Within HSE06 + SOC, conduction electrons in tetragonal CsPb2Cl5 in I4/mcm is found to have a Seebeck coefficient (1e+18 cm⁻³ doping, 600 K) of -648 μV/K, a Seebeck coefficient (1e+19 cm⁻³ doping, 600 K) of -451 μV/K, a Seebeck coefficient (1e+20 cm⁻³ doping, 600 K) of -259 μV/K and a Seebeck coefficient (1e+21 cm⁻³ doping, 600 K) of -114 μV/K.

Within HSE06 + SOC, electrons in YInO3 in R-3c is found to have a Seebeck coefficient (1e+18 cm⁻³ doping, 600 K) of -472 μV/K, a Seebeck coefficient (1e+19 cm⁻³ doping, 600 K) of -277 μV/K and a Seebeck coefficient (1e+20 cm⁻³ doping, 600 K) of -109 μV/K.

Electrons in Ag2Bi2O2SeS in P4mm was studied in HSE06 + SOC, where its Seebeck coefficient (1e+18 cm⁻³ doping, 600 K) equals -422 μV/K, its Seebeck coefficient (1e+19 cm⁻³ doping, 600 K) equals -234 μV/K and its Seebeck coefficient (1e+20 cm⁻³ doping, 600 K) equals -100 μV/K.

Within HSE06 + SOC, holes in the valence band of tungsten germanide (WGe2) in Pnma is found to have a Seebeck coefficient (1e+18 cm⁻³ doping, 600 K) of 8 μV/K, a Seebeck coefficient (1e+19 cm⁻³ doping, 600 K) of 8 μV/K, a Seebeck coefficient (1e+20 cm⁻³ doping, 600 K) of 13 μV/K and a Seebeck coefficient (1e+21 cm⁻³ doping, 600 K) of 36 μV/K.

Holes in the valence band of bismuth molybdenum oxide (Bi14Mo5O36) in C2 was studied in DFT-HSE06 (remark: The holes are so heavy that they may hop rather than move in bands, which the calculation assumes), where its Seebeck coefficient (1e+18 cm⁻³ doping, 600 K) equals 803 μV/K, its Seebeck coefficient (1e+19 cm⁻³ doping, 600 K) equals 605 μV/K, its Seebeck coefficient (1e+20 cm⁻³ doping, 600 K) equals 406 μV/K and its Seebeck coefficient (1e+21 cm⁻³ doping, 600 K) equals 208 μV/K.

Within r²SCAN + SOC, electrons in HfS2 in R-3m (remark: The undoped crystal's own electrons and holes change the coefficient by 10 μV/K or more up to 10¹⁸ per cm³ at 900 K, and the second set's often at heavier doping and lower temperature too. Those values hang on the gap, and on giving electrons and holes the same relaxation time. r2SCAN usually makes a gap too narrow. HSE06 gives these bands a gap of 1.80 eV) is found to have a Seebeck coefficient (1e+18 cm⁻³ doping, 600 K) of -664 μV/K, a Seebeck coefficient (1e+19 cm⁻³ doping, 600 K) of -466 μV/K, a Seebeck coefficient (1e+20 cm⁻³ doping, 600 K) of -272 μV/K and a Seebeck coefficient (1e+21 cm⁻³ doping, 600 K) of -106 μV/K.

Within r²SCAN + SOC, conduction electrons in Ag3PS4 in P-43n is found to have a Seebeck coefficient (1e+18 cm⁻³ doping, 600 K) of -401 μV/K, a Seebeck coefficient (1e+19 cm⁻³ doping, 600 K) of -211 μV/K and a Seebeck coefficient (1e+20 cm⁻³ doping, 600 K) of -73 μV/K.

Conduction electrons in Ag2TeS3 in Cc was studied in HSE06 + SOC, where its Seebeck coefficient (1e+18 cm⁻³ doping, 600 K) equals -654 μV/K, its Seebeck coefficient (1e+19 cm⁻³ doping, 600 K) equals -456 μV/K, its Seebeck coefficient (1e+20 cm⁻³ doping, 600 K) equals -261 μV/K and its Seebeck coefficient (1e+21 cm⁻³ doping, 600 K) equals -93 μV/K.

Conduction electrons in InSbS3 in Pnma was studied in r²SCAN + SOC, where its Seebeck coefficient (1e+18 cm⁻³ doping, 600 K) equals -543 μV/K, its Seebeck coefficient (1e+19 cm⁻³ doping, 600 K) equals -346 μV/K, its Seebeck coefficient (1e+20 cm⁻³ doping, 600 K) equals -160 μV/K and its Seebeck coefficient (1e+21 cm⁻³ doping, 600 K) equals -50 μV/K.

Electrons in Tl3BSe3 in P21/m was studied in r²SCAN + SOC (remark: The undoped crystal's own electrons and holes change the coefficient by 10 μV/K or more up to 10¹⁸ per cm³ at 900 K, and the second set's often at heavier doping and lower temperature too. Those values hang on the gap, and on giving electrons and holes the same relaxation time. r2SCAN usually makes a gap too narrow. HSE06 gives these bands a gap of 1.10 eV), where its Seebeck coefficient (1e+18 cm⁻³ doping, 600 K) equals -600 μV/K, its Seebeck coefficient (1e+19 cm⁻³ doping, 600 K) equals -402 μV/K, its Seebeck coefficient (1e+20 cm⁻³ doping, 600 K) equals -209 μV/K and its Seebeck coefficient (1e+21 cm⁻³ doping, 600 K) equals -59 μV/K.

Holes in PtSnS4 in P2/m was studied in HSE06 + SOC, where its Seebeck coefficient (1e+18 cm⁻³ doping, 600 K) equals 632 μV/K, its Seebeck coefficient (1e+19 cm⁻³ doping, 600 K) equals 434 μV/K, its Seebeck coefficient (1e+20 cm⁻³ doping, 600 K) equals 240 μV/K and its Seebeck coefficient (1e+21 cm⁻³ doping, 600 K) equals 89 μV/K.

Within r²SCAN + SOC, holes in the valence band of Ag3PO4 in C2/c (remark: The undoped crystal's own electrons and holes change the coefficient by 10 μV/K or more up to 10¹⁸ per cm³ at 600 K and up to 10¹⁹ at 900 K, and the second set's often at heavier doping and lower temperature too. Those values, of which some even have their sign reversed, hang on the gap, and on giving electrons and holes the same relaxation time. r2SCAN usually makes a gap too narrow. HSE06 gives these bands a gap of 1.76 eV) is found to have a Seebeck coefficient (1e+18 cm⁻³ doping, 600 K) of 673 μV/K, a Seebeck coefficient (1e+19 cm⁻³ doping, 600 K) of 510 μV/K, a Seebeck coefficient (1e+20 cm⁻³ doping, 600 K) of 314 μV/K and a Seebeck coefficient (1e+21 cm⁻³ doping, 600 K) of 127 μV/K.

Within HSE06 + SOC, holes in the valence band of cubic Pb2MgWO6 is found to have a Seebeck coefficient (1e+18 cm⁻³ doping, 600 K) of 596 μV/K, a Seebeck coefficient (1e+19 cm⁻³ doping, 600 K) of 399 μV/K, a Seebeck coefficient (1e+20 cm⁻³ doping, 600 K) of 209 μV/K and a Seebeck coefficient (1e+21 cm⁻³ doping, 600 K) of 64 μV/K.

Holes in the valence band of magnesium palladium oxide (Mg2PdO4) in Cmmm was studied in r²SCAN + SOC, where its Seebeck coefficient (1e+18 cm⁻³ doping, 600 K) equals 680 μV/K, its Seebeck coefficient (1e+19 cm⁻³ doping, 600 K) equals 482 μV/K, its Seebeck coefficient (1e+20 cm⁻³ doping, 600 K) equals 288 μV/K and its Seebeck coefficient (1e+21 cm⁻³ doping, 600 K) equals 124 μV/K.

Holes in the valence band of AgBO2 in Cc was studied in r²SCAN + SOC, where its Seebeck coefficient (1e+18 cm⁻³ doping, 600 K) equals 659 μV/K, its Seebeck coefficient (1e+19 cm⁻³ doping, 600 K) equals 461 μV/K, its Seebeck coefficient (1e+20 cm⁻³ doping, 600 K) equals 265 μV/K and its Seebeck coefficient (1e+21 cm⁻³ doping, 600 K) equals 87 μV/K.

Conduction electrons in BaAgSF in P4/nmm was studied in r²SCAN + SOC, where its Seebeck coefficient (1e+18 cm⁻³ doping, 600 K) equals -476 μV/K, its Seebeck coefficient (1e+19 cm⁻³ doping, 600 K) equals -282 μV/K and its Seebeck coefficient (1e+20 cm⁻³ doping, 600 K) equals -114 μV/K.

Within HSE06 + SOC, electrons in BiZnF5 in C2/c is found to have a Seebeck coefficient (1e+18 cm⁻³ doping, 600 K) of -671 μV/K, a Seebeck coefficient (1e+19 cm⁻³ doping, 600 K) of -473 μV/K, a Seebeck coefficient (1e+20 cm⁻³ doping, 600 K) of -278 μV/K and a Seebeck coefficient (1e+21 cm⁻³ doping, 600 K) of -103 μV/K.

Within HSE06 + SOC, holes in the valence band of barium aluminum oxide (Ba2Al2O5) in Imma is found to have a Seebeck coefficient (1e+18 cm⁻³ doping, 600 K) of 779 μV/K, a Seebeck coefficient (1e+19 cm⁻³ doping, 600 K) of 581 μV/K, a Seebeck coefficient (1e+20 cm⁻³ doping, 600 K) of 384 μV/K and a Seebeck coefficient (1e+21 cm⁻³ doping, 600 K) of 192 μV/K.

Within HSE06 + SOC, holes in the valence band of NbO(PO4) in Pna2_1 is found to have a Seebeck coefficient (1e+18 cm⁻³ doping, 600 K) of 754 μV/K, a Seebeck coefficient (1e+19 cm⁻³ doping, 600 K) of 556 μV/K, a Seebeck coefficient (1e+20 cm⁻³ doping, 600 K) of 357 μV/K and a Seebeck coefficient (1e+21 cm⁻³ doping, 600 K) of 159 μV/K.

Holes in K2Cd2O3 in P21/c was studied in HSE06 + SOC, where its Seebeck coefficient (1e+18 cm⁻³ doping, 600 K) equals 702 μV/K, its Seebeck coefficient (1e+19 cm⁻³ doping, 600 K) equals 504 μV/K, its Seebeck coefficient (1e+20 cm⁻³ doping, 600 K) equals 313 μV/K and its Seebeck coefficient (1e+21 cm⁻³ doping, 600 K) equals 147 μV/K.

Within r²SCAN + SOC, holes in the valence band of AgSn2TeS3 in R-3m (remark: The undoped crystal's own electrons and holes change the coefficient by 10 μV/K or more up to 10¹⁹ per cm³ at 300 K, up to 10²⁰ at 600 K and up to 10²¹ at 900 K, and the second set's often at heavier doping and lower temperature too. Those values, of which some even have their sign reversed, hang on the gap, and on giving electrons and holes the same relaxation time. r2SCAN usually makes a gap too narrow. HSE06 gives these bands a gap of 0.49 eV) is found to have a Seebeck coefficient (1e+18 cm⁻³ doping, 600 K) of -29 μV/K, a Seebeck coefficient (1e+19 cm⁻³ doping, 600 K) of -3 μV/K, a Seebeck coefficient (1e+20 cm⁻³ doping, 600 K) of 166 μV/K and a Seebeck coefficient (1e+21 cm⁻³ doping, 600 K) of 97 μV/K.

Within HSE06 + SOC, conduction electrons in cadmium zinc oxide (Cd3ZnO4) in Pmn2_1 is found to have a Seebeck coefficient (1e+18 cm⁻³ doping, 600 K) of -368 μV/K, a Seebeck coefficient (1e+19 cm⁻³ doping, 600 K) of -183 μV/K and a Seebeck coefficient (1e+20 cm⁻³ doping, 600 K) of -60 μV/K.

Within r²SCAN + SOC, conduction electrons in aluminum tin selenide (AlSnSe) in R-3m (remark: The undoped crystal's own electrons and holes change the coefficient by 10 μV/K or more up to 10²¹ per cm³ at 300 K, up to 10²¹ at 600 K and up to 10²¹ at 900 K, and the second set's often at heavier doping and lower temperature too. Those values, of which some even have their sign reversed, hang on the overlap, and on giving electrons and holes the same relaxation time. r2SCAN can close a real gap. HSE06 gives these bands no gap) is found to have a Seebeck coefficient (1e+18 cm⁻³ doping, 600 K) of -21 μV/K, a Seebeck coefficient (1e+19 cm⁻³ doping, 600 K) of -22 μV/K, a Seebeck coefficient (1e+20 cm⁻³ doping, 600 K) of -25 μV/K and a Seebeck coefficient (1e+21 cm⁻³ doping, 600 K) of -55 μV/K.

Within HSE06 + SOC, holes in the valence band of chalcopyrite ZnSiSb2 is found to have a Seebeck coefficient (1e+18 cm⁻³ doping, 600 K) of 488 μV/K, a Seebeck coefficient (1e+19 cm⁻³ doping, 600 K) of 296 μV/K and a Seebeck coefficient (1e+20 cm⁻³ doping, 600 K) of 134 μV/K.

Conduction electrons in silver copper vanadium telluride (Ag2CuVTe4) in P-42m was studied in r²SCAN + SOC (remark: The undoped crystal's own electrons and holes change the coefficient by 10 μV/K or more up to 10¹⁹ per cm³ at 600 K and up to 10²⁰ at 900 K, and the second set's often at heavier doping and lower temperature too. Those values, of which some even have their sign reversed, hang on the gap, and on giving electrons and holes the same relaxation time. r2SCAN usually makes a gap too narrow), where its Seebeck coefficient (1e+18 cm⁻³ doping, 600 K) equals 192 μV/K, its Seebeck coefficient (1e+19 cm⁻³ doping, 600 K) equals -528 μV/K, its Seebeck coefficient (1e+20 cm⁻³ doping, 600 K) equals -405 μV/K and its Seebeck coefficient (1e+21 cm⁻³ doping, 600 K) equals -216 μV/K.

Conduction electrons in dysprosium vanadium oxide (DyVO4) in I4_1/amd was studied in r²SCAN + SOC, where its Seebeck coefficient (1e+18 cm⁻³ doping, 600 K) equals -607 μV/K, its Seebeck coefficient (1e+19 cm⁻³ doping, 600 K) equals -409 μV/K, its Seebeck coefficient (1e+20 cm⁻³ doping, 600 K) equals -218 μV/K and its Seebeck coefficient (1e+21 cm⁻³ doping, 600 K) equals -73 μV/K.

Within r²SCAN + SOC, holes in the valence band of PtSeS in P3m1 (remark: The undoped crystal's own electrons and holes change the coefficient by 10 μV/K or more up to 10¹⁸ per cm³ at 300 K, up to 10¹⁹ at 600 K and up to 10²⁰ at 900 K, and the second set's often at heavier doping and lower temperature too. Those values, of which some even have their sign reversed, hang on the gap, and on giving electrons and holes the same relaxation time. r2SCAN usually makes a gap too narrow. HSE06 gives these bands a gap of 0.58 eV) is found to have a Seebeck coefficient (1e+18 cm⁻³ doping, 600 K) of -120 μV/K, a Seebeck coefficient (1e+19 cm⁻³ doping, 600 K) of 97 μV/K, a Seebeck coefficient (1e+20 cm⁻³ doping, 600 K) of 233 μV/K and a Seebeck coefficient (1e+21 cm⁻³ doping, 600 K) of 86 μV/K.

Conduction electrons in yttrium silver copper oxide (Y2AgCuO4) in P-6m2 was studied in r²SCAN + SOC, where its Seebeck coefficient (1e+18 cm⁻³ doping, 600 K) equals -578 μV/K, its Seebeck coefficient (1e+19 cm⁻³ doping, 600 K) equals -380 μV/K, its Seebeck coefficient (1e+20 cm⁻³ doping, 600 K) equals -191 μV/K and its Seebeck coefficient (1e+21 cm⁻³ doping, 600 K) equals -50 μV/K.

Within HSE06 + SOC, conduction electrons in TeO2 in C2/c is found to have a Seebeck coefficient (1e+18 cm⁻³ doping, 600 K) of -581 μV/K, a Seebeck coefficient (1e+19 cm⁻³ doping, 600 K) of -384 μV/K, a Seebeck coefficient (1e+20 cm⁻³ doping, 600 K) of -199 μV/K and a Seebeck coefficient (1e+21 cm⁻³ doping, 600 K) of -79 μV/K.

Within r²SCAN + SOC, conduction electrons in calcium hafnium oxide (Ca2HfO4) in Pbam is found to have a Seebeck coefficient (1e+18 cm⁻³ doping, 600 K) of -551 μV/K, a Seebeck coefficient (1e+19 cm⁻³ doping, 600 K) of -354 μV/K, a Seebeck coefficient (1e+20 cm⁻³ doping, 600 K) of -171 μV/K and a Seebeck coefficient (1e+21 cm⁻³ doping, 600 K) of -56 μV/K.

Electrons in Bi2O(SO4)2 in P-1 was studied in r²SCAN + SOC (remark: The electrons are so heavy that they may hop rather than move in bands, which the calculation assumes), where its Seebeck coefficient (1e+18 cm⁻³ doping, 600 K) equals -692 μV/K, its Seebeck coefficient (1e+19 cm⁻³ doping, 600 K) equals -493 μV/K, its Seebeck coefficient (1e+20 cm⁻³ doping, 600 K) equals -294 μV/K and its Seebeck coefficient (1e+21 cm⁻³ doping, 600 K) equals -82 μV/K.

Holes in the valence band of Ba2Si3O8 in P2_1 was studied in HSE06 + SOC (remark: The holes are so heavy that they may hop rather than move in bands, which the calculation assumes), where its Seebeck coefficient (1e+18 cm⁻³ doping, 600 K) equals 767 μV/K, its Seebeck coefficient (1e+19 cm⁻³ doping, 600 K) equals 568 μV/K, its Seebeck coefficient (1e+20 cm⁻³ doping, 600 K) equals 370 μV/K and its Seebeck coefficient (1e+21 cm⁻³ doping, 600 K) equals 170 μV/K.